First-principles data

Crystal & Symmetry & Theory & Result \\
\hline
CsTlBaCl$_4$ & I4/mmm & HSE06 & computed band gap 4.22 eV \\
clinopyroxene ZnSiO$_3$ & - & r²SCAN & magnetic moment 0.00 μB per atom \\
ThRu$_3$Be$_2$ & P6/mmm & PBEsol & density 10.56 g/cm³; states at Fermi level 1.11 per eV per atom \\
FeRhIr & Cmcm & r²SCAN & density 14.37 g/cm³; cohesive energy 5.84 eV/atom; states at Fermi level 0.786 per eV per atom \\
Hg2GeSe4 & I-42m & HSEsol & formation energy -0.32 eV per atom \\
Cs$_2$PdAs$_2$ & Cmcm & HSEsol & formation energy -0.64 eV per atom \\
TcClF$_3$ & P$\bar{4}$n2 & r²SCAN & largest atomic moment 1.48 μB; magnetisation 0.00 T; lead of parallel spins over the best other order -54 meV per magnetic atom \\
NaZn4Sb3 & R-3m & r2SCAN+rVV10 & magnetic moment 0.00 μB per atom \\